compound & method & remark & result \\
\hline
non-crystalline TiO$_2$–BaO (74 mol% TiO$_2$, 26 mol% BaO) & r2SCAN+rVV10 & a learned potential made the glass & Born effective charge averaged over Ba atoms 2.91 e; Born effective charge averaged over O atoms -2.45 e; Born effective charge averaged over Ti atoms 4.74 e \\
amorphous As19Se47Te34 & r2SCAN+rVV10 & a learned potential made the glass & Born effective charge averaged over As atoms 1.75 e; Born effective charge averaged over Se atoms -1.19 e; Born effective charge averaged over Te atoms 0.65 e \\
non-crystalline TiO$_2$-Sc$_2$O$_3$ (molar ratio 93.6:6.4) & r2SCAN+rVV10 & a learned potential made the glass & Born effective charge averaged over O atoms -2.64 e; Born effective charge averaged over Sc atoms 4.17 e; Born effective charge averaged over Ti atoms 5.24 e \\
amorphous Si58H42 at 1.776 g/cm³ & r2SCAN+rVV10 & a learned potential made the glass & Born effective charge averaged over H atoms -0.54 e; Born effective charge averaged over Si atoms 0.39 e \\